a-SiO2 (4.1 OH/nm²), reaction [C2F3O2]* + HfCl4 → Cl* + [C2F3O2]HfCl3 at a full inhibitor layer of CF3COOH (bound by CF3COOH + OH* → C2O2F3* + H2O; 3.4 per nm²), less one molecule per cell,, simulation cell cross-section 1.45 nm²
functional: r2SCAN+rVV10
remark: one patch of a glass that a learned potential made; the slab has a lower form
qB(reacting Si, TS) from Bader charge analysis: 3.25 e
qB(reacting O, TS) from Bader charge analysis: -1.33 e
qB(reacting Hf, TS) from Bader charge analysis: 2.49 e
qB(reacting Cl, TS) from Bader charge analysis: -0.71 e